[PBE+U] GdNi4P2 [P42/mnm]: formation energy = -0.8 eV/atom
[r2SCAN] SnSiO4 [P21] (remark: doubtful): hole eff. mass (directional harmonic avg.) = 5.492 mₑ
[r2SCAN] laffittite (AgHgAsS3), ε_biax = -4.5% in the (001) plane: conduction-band effective mass = 1.28 mₑ
[PBE] TiNiSi2 [P4/mmm], ε_biax = +1.5% in the (110) plane: computed band-gap energy = 0.0 eV
[CHGNet 0.3.0 (machine-learned potential)] Ba3PbO [Pm-3m], on the lattice of Sr3PbO: modulus of rigidity (Hill average) = 17.69 GPa, aggregate Young's modulus Y (VRH) = 48.83 GPa, C11 = 119.4 GPa, C12 = 42.55 GPa, C44 = 9.89 GPa, ν_VRH = 0.381
[PET-OMat-S (machine-learned potential)] W4Mo3N7 [P-6m2], P-6m2 ordering, 21% unlike pairs: formation energy = -0.3 eV/atom
[HSE06] WMoS4, 2D sheet, +3% in-plane uniaxial strain perpendicular to the shortest lattice vector: EA = 4.1 eV
[PBE] PbNi3SnS2 [R-3m], ε_biax = +1.2% in the (0001) plane: DOS within ~0.2 eV of EF = 0.521 states/eV per atom, elastic strain energy = 1.180 meV per atom, ⟨σ∥⟩ (tension positive) = 1.081 GPa